- otherwise H-terminated Si(001)-(2×1), reaction C2H2(g) → C2H2* (addition to dangling bonds; one C atom bonds to each site) at the two atoms of one dimer (bare Si and bare Si), surface cell area 2.36 nm²: HSE06-D3(BJ)//r²SCAN+rVV10 with a CCSD(T) cluster correction (remark: not checked against measurements) adsorption energy before reaction, E(adsorbed) − E(separated) -0.28 eV, product energy referenced to the separated reactants -2.94 eV
- (101) face of low cristobalite (SiO2) bearing 4.9 F atoms per nm², etch step (*O)2SiF2 + CF2(g) → (*O)SiF2-CF2-*O (CF2 inserting into the Si-O back bond; once the site has reacted with 1 HF), 1.63 nm² supercell: r²SCAN+rVV10 (remark: not checked against measurements) E_ads = E(surface + reactant) − E(surface) − E(reactant) -0.24 eV, relative energy of the product (separated reactants = 0) -0.86 eV, relative energy of the product at the best site found (separated reactants as zero) -0.92 eV